Calculated properties

Substitutional Au (Au_{Si}) in diamond cubic Si (charge 0, spin 1/2, about C1 symmetry, nucleus: Au with 4 Si at 2.38 to 2.44 Å, part of the defect, 2.44 Å from the atom with the most spin) was studied in HSE (remark: not the lowest state that a search found; the ground state is unsure), where its Voronoi spin population of the atom equals 0.173 electrons, its s-orbital spin population in the atom's PAW sphere equals -0.004 electrons, its l = 1 component of the spin population in the atom's PAW sphere equals 0.082 electrons and its atomic d spin population ρ_d (PAW sphere) equals 0.036 electrons.